GGA-PBEsol predicts that Al4InPAs4 (R3m) (biaxially strained by +3% in the (0001) plane) has a strain energy of 18.75 meV per atom and a mean in-plane stress σ∥ (positive = tensile) of 4.122 GPa. HSEsol predicts that NbTiGe (P4/nmm) has a computed bandgap of 0.00 eV. optPBE-vdW gives Au2N2C2SO (Pm) a V/N of 19.2 Å³/atom. HSE06 predicts that spinel CdGa2O4 (Fd-3m) has a frequency of the lowest Γ-point optical mode (negative values denote imaginary frequencies) of 135.5 cm⁻¹. HSE06+D3(BJ) gives LaFClI (R3m) a V/N of 26.4 Å³/atom. GGA-PBEsol predicts that BiLaRa2O6 (C2/m) (remark: without LO-TO splitting) has a top zone-centre optical mode of 633 cm⁻¹. evGW0@r2SCAN predicts that KIrS2 (P-3m1) has a computed bandgap of 2.27 eV. MACE-MPA-0 (machine-learned potential) gives CdSrOSe (P6_3mc) a GH of 20.86 GPa, a polycrystalline Young's modulus (Hill) of 54.58 GPa, an elastic constant C11 of 78.97 GPa, an elastic constant C12 of 35.60 GPa, an elastic constant C13 of 32.63 GPa and an elastic constant C33 of 68.11 GPa. HSE06 gives HfZr2C3 (P3m1) (+0.8% biaxial strain in the (0001) plane) a strain along the (0001) plane normal of -0.765 %. Stillinger-Weber (force field) gives HgZn4Te5 (I-4) an elastic constant C44 of 21.86 GPa, an ω_max(Γ) of the simulation cell of 274.0 cm⁻¹, a Poisson's ratio νH in the Hill approximation of 0.334, an aggregate compressional wave velocity VP of 3.491 km/s, a polycrystalline shear wave velocity of 1.744 km/s and a Debye characteristic temperature from elastic data of 188.8 K. AM05 gives Zn2MgBeS4 (P-42m) (biaxially strained by -1.5% in the (100) plane) a strain energy of 2.900 meV per atom and a mean in-plane stress σ∥ (positive = tensile) of -1.486 GPa. r²SCAN predicts that AgCsAsCl6 (C2) (-0.5% [001] uniaxial strain) has a V/N of 33.8 Å³/atom. GGA-PBEsol predicts that Au3AsTe4 (I-42m) (biaxially strained by +2.25% in the (001) plane) has a frequency of the lowest Γ-point optical mode (negative values denote imaginary frequencies) of 25.97 cm⁻¹. r²SCAN gives Hg4S3Se (Pmm2) a computed bandgap of 0.00 eV. rVV10 predicts that Zr3S2Se4 (R3) (+2% [0001] uniaxial strain) has a V/N of 25.5 Å³/atom. SOGGA11-X gives In3AgP2Se2 (P-4m2) a computed bandgap of 2.75 eV.